DFT results

r2SCAN+U+rVV10 gives a (0 0 1)-oriented surface of monoclinic Cu2V2O7 [No. 5] an ionization potential (IP) of 7.16 eV. r2SCAN meta-GGA gives triclinic NiFeHfTi2Mo17S39 [No. 1] (remark: the magnetic order is undecided) a magnetic moment of 0.08 μB/atom. r2SCAN+rVV10 gives NiAs-type TiAs a mass per unit volume of 5.84 g/cm³, an energy relative to the most stable decomposition products of 10 meV per atom, a cohesive energy Ec of 5.06 eV atom⁻¹ and a N(EF) of 0.79 per eV per atom. RPBE gives the (10-10) surface of ZrBr3 [P63/mcm] a DFT (RPBE) adsorption energy for H* of 0.50 eV, an OH adsorption energy (RPBE) of -0.12 eV and a ΔE(*H) − ΔE(*OH) (GGA-RPBE) of 0.62 eV. r2SCAN meta-GGA gives orthorhombic CuInPb2 [No. 68] a bulk modulus B of 52 GPa. r2SCAN meta-GGA predicts that trigonal Ti14W4B4C17 [No. 164] has a bulk modulus B of 286 GPa. r2SCAN meta-GGA gives a (1 0 0)-oriented surface of tetragonal SrCuAl3 [No. 107] an E_surf of 1.09 J m⁻². DFT (PBEsol) gives rooseveltite (BiAsO4) a magnetic moment of 0.00 μB/atom. r2SCAN+rVV10 predicts that orthorhombic ordered SnSe1.5S0.5 [No. 59] has a magnetic moment of 0.00 μB/atom. HSE06 hybrid DFT gives cubic Mg21Ti6O26 [No. 225] a computed Eg^dir of 1.28 eV. r2SCAN+rVV10 predicts that monoclinic InMo3SeS2 [No. 6] has a computed energy band gap of 0.00 eV. r2SCAN meta-GGA gives the (110) surface of Fe2Ga [P4/mmm] an E_surf of 2.00 J m⁻². r2SCAN meta-GGA gives monoclinic Nd8O9Se3 [No. 11] a bulk modulus B of 84 GPa. DFT (PBEsol) predicts that the (113) surface of TiTa3Si2 [Cmmm] has an E_surf of 2.70 J m⁻². r2SCAN+rVV10 predicts that a (1 0 -4)-oriented surface of monoclinic BiAsS4 [No. 4] (remark: perhaps lowered by a distortion) has an E_surf of 0.19 J m⁻². r2SCAN meta-GGA gives triclinic PdAlF6 [No. 2] a shear modulus μ of 40 GPa and an elastic modulus of 93 GPa. r2SCAN meta-GGA predicts that a (2 1 1)-oriented surface of cubic perovskite SrMnO3 has an E_surf of 1.32 J m⁻². HSE06, as a correction to r2SCAN+rVV10 gives a (0 1 0)-oriented surface of monoclinic YBi2ScO8 [No. 13] (remark: about 1.6 eV less on a face of like energy) an E_vac − E_VBM (HSE06) of 8.84 eV and an E_vac − E_CBM (HSE06, most stable face) of 6.49 eV. r2SCAN meta-GGA predicts that a (1 1 0)-oriented surface of triclinic ordered NiGe0.125Si0.875 [No. 2] (nonmagnetic calculation) has an E_surf of 1.90 J m⁻². r2SCAN meta-GGA predicts that CaAg3Ti4O12 [Im-3] has a mass per unit volume of 5.70 g/cm³ and a cohesive energy Ec of 5.56 eV atom⁻¹. r2SCAN+rVV10 gives AcSCl [F-43m] a magnetic moment of 0.00 μB/atom. r2SCAN meta-GGA gives monoclinic AgZnF4 [No. 14] a highest magnetic moment on any atom of 0.51 μ_B, a Js of 0.00 T and an energetic preference for ferromagnetism over the lowest-lying alternative ordering of -33 meV per magnetic atom. RPBE predicts that the (0001) surface of Y2Cu15 [R-3m] (slab: large) has a DFT (RPBE) adsorption energy for H* of 0.10 eV, a DFT (RPBE) adsorption energy for S* of -0.78 eV and a DFT-RPBE ΔΔE_ads(H − S) of 0.88 eV. r2SCAN meta-GGA gives tetragonal Re8Al7Si9 [No. 99] an average volume per atom of 13.4 Å³ per atom.